{"formula": "HgTlAlTe4", "sg": "I-4, No. 82", "xc": "PET-OMAD-S (machine-learned potential)", "C44 [GPa]": 17.45}
{"formula": "L12 Pt3Sn", "sg": "Pm-3m, No. 221", "xc": "DFT-PBEsol", "C44 [GPa]": 79.23, "ν_VRH": 0.364, "polycrystalline longitudinal elastic wave velocity vl [km/s]": 4.221, "S-wave velocity of the polycrystalline material [km/s]": 1.953, "elastic Debye temperature θD [K]": 259.5}
{"formula": "Cd3In", "sg": "Pm-3m, No. 221", "xc": "DFT-PBE", "C44 [GPa]": 1.81, "ν_VRH": 0.444, "polycrystalline longitudinal elastic wave velocity vl [km/s]": 2.351, "S-wave velocity of the polycrystalline material [km/s]": 0.745, "elastic Debye temperature θD [K]": 87.65}
{"formula": "Fe3Pd", "sg": "P-3m1, No. 164", "xc": "PET-OMat-S (machine-learned potential)", "C44 [GPa]": 67.02}
{"formula": "WS3", "sg": "P4/nmm", "xc": "PET-OMAD-S (machine-learned potential)", "remark": "doubtful: it relaxed to a cell whose proportions differ from the given one's by over 8%", "C44 [GPa]": 0.97, "ν_VRH": 0.279}
{"formula": "beta-tritin tetranitride", "xc": "PET-MAD-S 1.6 (machine-learned potential)", "C44 [GPa]": 31.15}
{"formula": "In2CN", "sg": "R-3m, No. 166", "xc": "MACE-MPA-0 (machine-learned potential)", "C44 [GPa]": 46.67, "ν_VRH": 0.306, "polycrystalline longitudinal elastic wave velocity vl [km/s]": 4.700, "S-wave velocity of the polycrystalline material [km/s]": 2.483, "elastic Debye temperature θD [K]": 346.7}
{"formula": "W2NbCrN4", "sg": "P3m1, No. 156", "xc": "PET-OMat-S (machine-learned potential)", "C44 [GPa]": 151.3, "ν_VRH": 0.260, "polycrystalline longitudinal elastic wave velocity vl [km/s]": 6.778, "S-wave velocity of the polycrystalline material [km/s]": 3.861, "elastic Debye temperature θD [K]": 591.3}
{"formula": "PbAs2O6", "sg": "P-31m, No. 162", "xc": "PET-OMat-S (machine-learned potential)", "C44 [GPa]": 40.51, "ν_VRH": 0.291, "polycrystalline longitudinal elastic wave velocity vl [km/s]": 5.462, "S-wave velocity of the polycrystalline material [km/s]": 2.963, "elastic Debye temperature θD [K]": 415.9}
{"formula": "TaWMoP3", "sg": "R3", "xc": "SevenNet-0 (machine-learned potential)", "C44 [GPa]": 97.81, "ν_VRH": 0.364, "polycrystalline longitudinal elastic wave velocity vl [km/s]": 5.435, "S-wave velocity of the polycrystalline material [km/s]": 2.515, "elastic Debye temperature θD [K]": 342.4}
{"formula": "Ba2FeTaO6 (barium iron tantalate)", "sg": "P4/mmm, No. 123", "xc": "CHGNet 0.3.0 (machine-learned potential)", "remark": "not the ground state", "C44 [GPa]": 62.59, "ν_VRH": 0.278, "polycrystalline longitudinal elastic wave velocity vl [km/s]": 5.426, "S-wave velocity of the polycrystalline material [km/s]": 3.007, "elastic Debye temperature θD [K]": 414.7}
{"formula": "GeSi3C3Sn", "sg": "R3m", "xc": "PET-OMAD-S (machine-learned potential)", "C44 [GPa]": 78.22}
{"formula": "FeCoPd2", "sg": "I-4m2", "xc": "EAM (force field)", "C44 [GPa]": 84.92, "ν_VRH": 0.370}
{"formula": "TaVC2", "sg": "P-6m2, No. 187", "xc": "PET-OMat-S (machine-learned potential)", "C44 [GPa]": 119.8, "ν_VRH": 0.352}
{"formula": "BiPbO2", "sg": "P6_3/mmc, No. 194", "xc": "MACE-MPA-0 (machine-learned potential)", "C44 [GPa]": 22.27, "ν_VRH": 0.328, "polycrystalline longitudinal elastic wave velocity vl [km/s]": 3.402, "S-wave velocity of the polycrystalline material [km/s]": 1.720, "elastic Debye temperature θD [K]": 210.5}
{"formula": "Mo3ZrNb2N6", "sg": "P3m1, No. 156", "xc": "PET-OMat-S (machine-learned potential)", "C44 [GPa]": 145.0, "ν_VRH": 0.386, "polycrystalline longitudinal elastic wave velocity vl [km/s]": 6.514, "S-wave velocity of the polycrystalline material [km/s]": 2.808, "elastic Debye temperature θD [K]": 426.3}
{"formula": "TiTaNb2Co8", "sg": "P3m1", "xc": "SevenNet-0 (machine-learned potential)", "C44 [GPa]": 34.79, "ν_VRH": 0.395, "polycrystalline longitudinal elastic wave velocity vl [km/s]": 5.365, "S-wave velocity of the polycrystalline material [km/s]": 2.233, "elastic Debye temperature θD [K]": 322.9}
{"formula": "Cu2SbBr", "sg": "R-3m", "xc": "PET-OMat-S (machine-learned potential)", "C44 [GPa]": 14.28, "ν_VRH": 0.357, "polycrystalline longitudinal elastic wave velocity vl [km/s]": 3.463, "S-wave velocity of the polycrystalline material [km/s]": 1.633, "elastic Debye temperature θD [K]": 202.0}
{"formula": "KCu3O2", "sg": "R-3m", "xc": "MACE-MPA-0 (machine-learned potential)", "C44 [GPa]": 1.81, "ν_VRH": 0.447, "polycrystalline longitudinal elastic wave velocity vl [km/s]": 3.209, "S-wave velocity of the polycrystalline material [km/s]": 0.997, "elastic Debye temperature θD [K]": 130.3}
{"formula": "InGaSb2", "sg": "P3m1", "xc": "DFT (LDA)", "remark": "doubtful", "C44 [GPa]": 21.39, "ν_VRH": 0.281, "empirical-model Hv [GPa]": 3.854, "polycrystalline longitudinal elastic wave velocity vl [km/s]": 3.805, "S-wave velocity of the polycrystalline material [km/s]": 2.102, "elastic Debye temperature θD [K]": 222.5}
{"formula": "delta-yttrium(II) hydride", "sg": "Fm-3m, No. 225", "measured": "Debye temperature = 537 K", "xc": "DFT (r2SCAN)", "C44 [GPa]": 74.43, "ν_VRH": 0.226, "polycrystalline longitudinal elastic wave velocity vl [km/s]": 6.130, "S-wave velocity of the polycrystalline material [km/s]": 3.648, "elastic Debye temperature θD [K]": 529.3}
{"formula": "Hg2SSe", "sg": "P3m1, No. 156", "xc": "PET-OMat-S (machine-learned potential)", "C44 [GPa]": 13.49, "ν_VRH": 0.343, "polycrystalline longitudinal elastic wave velocity vl [km/s]": 2.965, "S-wave velocity of the polycrystalline material [km/s]": 1.449, "elastic Debye temperature θD [K]": 157.9}
{"formula": "Mg6SSe3Te2", "sg": "P3m1, No. 156", "xc": "PET-OMat-S+D3(BJ) (machine-learned potential)", "C44 [GPa]": 9.82, "ν_VRH": 0.378, "polycrystalline longitudinal elastic wave velocity vl [km/s]": 4.275, "S-wave velocity of the polycrystalline material [km/s]": 1.891, "elastic Debye temperature θD [K]": 210.7}
{"formula": "GePbCSn", "sg": "P3m1, No. 156", "xc": "SevenNet-l3i5 (machine-learned potential)", "C44 [GPa]": 6.93, "ν_VRH": 0.372, "polycrystalline longitudinal elastic wave velocity vl [km/s]": 3.043, "S-wave velocity of the polycrystalline material [km/s]": 1.375, "elastic Debye temperature θD [K]": 162.8}